With ωB97M-V//r2SCAN+rVV10, we obtain for the reaction N-H* + Si2H6 → N-SiH3* + SiH4 (first ligand exchange) on β-Si3N4 (0001) surface with NH2 and NH densities of 6.0 and 6.0 nm⁻², respectively (1.50 nm² supercell) (remark: r2SCAN+rVV10 missed its lab check on barriers) an activation barrier (from the adsorbed state) of 1.43 eV, a transition-state energy (relative to the separated reactants) of 1.01 eV, a reverse barrier (from the adsorbed products) of 2.08 eV and an overall barrier (largest rise from any state to a later one, desorption included) of 1.43 eV. Calculations on the etch step (*O)SiF3 + FNO(g) → *ONO + SiF4(g) (FNO breaking the last Si-O back bond; once the site has reacted with 1 HF) on a-SiO2 with 4.1 F atoms/nm² (scission of the 1.61 Å bond at the Si with starting bonds Si-F 1.56, 1.57, 1.57 Å and Si-O 1.61 Å, in-plane cell area 1.45 nm²) with rev-vdW-DF2//r2SCAN+rVV10 (remark: r2SCAN+rVV10 missed its lab check on barriers; a lower path may exist; one patch of a glass that a learned potential made; one site of one small amorphous model; the surface is metastable, as it has a lower form) yield an activation barrier (from the adsorbed state) of 0.44 eV, a transition-state energy (relative to the separated reactants) of 0.28 eV and a reverse barrier (from the adsorbed products) of 0.57 eV. Calculations on the reaction O-H* + Hf(NO3)4 → O-Hf(NO3)3* + HNO3 on a-Al2O3 with an OH site density of 7.2 sites/nm² (surface cell area 1.11 nm²) with rev-vdW-DF2//r2SCAN+rVV10 (remark: r2SCAN+rVV10 missed its lab check on barriers; includes a surface proton's move; one patch of a glass that a learned potential made; other bonds change too; the slab has a lower form) yield an activation barrier (from the adsorbed state) of 0.99 eV. Calculations on the reaction C6H9* + H2O → hexyne + OH* at a full inhibitor layer of 3-hexyne (bound by hexyne → C6H9* + ½ H2; 3.2 per nm²) on pristine Ru(0001) (surface cell area 1.57 nm²) with optB88-vdW//r2SCAN+rVV10 (remark: r2SCAN+rVV10 missed its lab check on layers' densities and losses; a higher saddle may lie on the way) yield an activation barrier (from the adsorbed state) of 0.86 eV and a transition-state energy (relative to the separated reactants) of 0.65 eV. With RPBE//r2SCAN+rVV10, we obtain for the reaction PH3(g) → PH2* + H* (dissociative adsorption) at the two atoms of one dimer (bare Ge and bare Ge) on bare silicon (001) wafer surface, 2×1 reconstructed (2.36 nm² supercell) (remark: r2SCAN+rVV10 missed its lab check on barriers; the adsorbed state is at another site) an activation barrier (from the adsorbed state) of 1.10 eV. With rev-vdW-DF2//r2SCAN+rVV10, we obtain for the reaction B2H6(g) → BH3* + BH3(g) (dissociative adsorption) at two bonded surface atoms (bare Ge and bare Ge) on otherwise H-passivated Ge(110) surface (1.36 nm² supercell) (remark: r2SCAN+rVV10 missed its lab check on barriers; the products lie above the transition state; the saddle covers only part of the step) an activation barrier (from the adsorbed state) of 0.47 eV, a transition-state energy (relative to the separated reactants) of 0.22 eV and an overall barrier (largest rise from any state to a later one, desorption included) of 1.32 eV. Calculations on the etch step *MoOF + *F → MoOF2(g) (the Mo is an adatom, and takes F from the terrace) on Mo(110) with 3.6 F/nm² on the terrace (1.12 nm² supercell) with rev-vdW-DF2//r2SCAN+rVV10 (remark: not checked against measurements; a higher saddle may lie on the way; a lower path may exist) yield an activation barrier of 0.71 eV and a reverse barrier (from the adsorbed products) of 0.02 eV. Calculations on the reaction Ru(EtCp)(dmpd) → C14H19Ru* + H* (by C-H scission, with the H going to the surface's N; Ru(EtCp)(dmpd) = (2,4-dimethylpentadienyl)(ethylcyclopentadienyl)ruthenium) on clean TiN(100) (surface cell area 1.16 nm²) with r2SCAN+rVV10 (remark: this method missed its lab check on barriers) yield an activation barrier (from the adsorbed state) of 1.10 eV and a transition-state energy (relative to the separated reactants) of -0.08 eV.